α-cristobalite SiO2(101) slab bearing 4.9 single silanols (≡Si-OH) per square nanometer of surface, band of the Si-O stretch of O bonded to La and Si (one mode per cell) at the reacting site after the step La-O-H* + HfCl4 → La-O-HfCl3* + HCl (earlier: LaCp3 binds at O-H and loses Cp as CpH, then H2O replaces the grafted group's Cp with OH, releasing CpH (twice)), 1.6 nm² cell / rev-vdW-DF2 (remark: such values missed their lab check in r2SCAN+rVV10; the product may have lower forms) / ω_harm 979 1/cm